DFT results

rhombohedral Ni6PdPt12 [R-3, rhombohedral] by r²SCAN → Ni 3d electron count per atom (filled states) 8.7, Ni 3d-band center vs. EF (occupied states) -2.15 eV, Pd 4d electron count per atom (filled states) 9.2, Pd 4d-band center vs. EF (occupied states) -3.15 eV, Pt 5d electron count per atom (filled states) 9.0, Pt 5d-band center vs. EF (occupied states) -3.55 eV
Bi2Sb2Te3 [R-3m] by r²SCAN+rVV10 → lightness (L*) 88, a* 0.00, CIELAB yellow-blue coordinate b* -1, C* value in CIELAB color space 1